a free-standing (-111) film of 5 cation layers cut from monoclinic (P21/c) Hf0.5Zr0.5O2, Hf and Zr in alternate planes, with 4 × (O replaced by NH) on each face per 44 Å² cell
functional: r2SCAN+rVV10
remark: not checked against measurements; sensitive to the arrangement of H
average cation–NH bond length for NH coordinated to 3 cations on the lower-vacuum-level face: 2.26 Å
mean Bader charge on NH coordinated to 3 cations on the lower-vacuum-level side: -1.25 e
average cation–NH<sub>2</sub> bond length for NH<sub>2</sub> coordinated to 2 cations on the lower-vacuum-level face: 2.29 Å
mean Bader charge on NH<sub>2</sub> coordinated to 2 cations on the lower-vacuum-level side: -0.64 e
average bond length of 3-fold coordinated O at the surface with the lower vacuum level: 2.11 Å
mean Bader charge on O atoms coordinated by 3 cations on the lower-vacuum-level face: -1.33 e

free-standing (110) slab of monoclinic (P21/c) ZrO<sub>2</sub> with 8 cation layers, with 1 NH in place of 1 O per face in a 39 Å² surface unit cell
functional: r2SCAN+rVV10
remark: not checked against measurements
mean cation–NH bond distance for 3-fold coordinated NH at the surface: 2.23 Å
mean net Bader charge of NH bridging 3 cations at the surface: -1.21 e
average bond length d<sub>avg</sub> of surface O coordinated to 2 metal atoms: 1.99 Å
average q<sub>Bader</sub> of surface O bound to 2 cations: -1.25 e
average bond length d<sub>avg</sub> of surface O coordinated to 3 metal atoms: 2.11 Å
average q<sub>Bader</sub> of surface O bound to 3 cations: -1.32 e